DFT results

an isolated pair of neutral Cu and Ge atoms, lowest electronic state found, classical scattering by the repulsive part of the potential, by centre-of-mass energy by scalar-relativistic LDA (remark: not checked against measurements) -> diffusion cross-section Q⁽¹⁾ at E = 100 eV 3.54 Å², diffusion cross-section Q⁽¹⁾ at E = 300 eV 2.29 Å², diffusion cross-section Q⁽¹⁾ at E = 1000 eV 1.24 Å², diffusion cross-section Q⁽¹⁾ at E = 3000 eV 0.629 Å²
isolated He⁰–Ne⁰ atom pair, lowest-lying state found, classical elastic scattering, repulsive part of the interaction, vs. relative kinetic energy by scalar-relativistic CCSD(T) (remark: the same calculation in r2SCAN missed its lab check on noble gases' repulsion below 80 eV) -> diffusion cross-section Q⁽¹⁾ at E = 100 eV 0.805 Å², diffusion cross-section Q⁽¹⁾ at E = 300 eV 0.311 Å², diffusion cross-section Q⁽¹⁾ at E = 1000 eV 0.101 Å², diffusion cross-section Q⁽¹⁾ at E = 3000 eV 0.0279 Å²
isolated Kr⁰–Mo⁰ atom pair, lowest-lying state found, classical elastic scattering, repulsive part of the interaction, vs. relative kinetic energy by scalar-relativistic PBE0 (remark: not checked against measurements) -> diffusion cross-section Q⁽¹⁾ at E = 100 eV 4.90 Å², diffusion cross-section Q⁽¹⁾ at E = 300 eV 3.04 Å², diffusion cross-section Q⁽¹⁾ at E = 1000 eV 1.61 Å², diffusion cross-section Q⁽¹⁾ at E = 3000 eV 0.841 Å²
an isolated pair of neutral Sr and Te atoms, lowest electronic state found, classical scattering by the repulsive part of the potential, by centre-of-mass energy by scalar-relativistic Hartree-Fock (remark: not checked against measurements) -> diffusion cross-section Q⁽¹⁾ at E = 100 eV 5.86 Å², diffusion cross-section Q⁽¹⁾ at E = 300 eV 3.51 Å², diffusion cross-section Q⁽¹⁾ at E = 1000 eV 1.88 Å², diffusion cross-section Q⁽¹⁾ at E = 3000 eV 0.992 Å²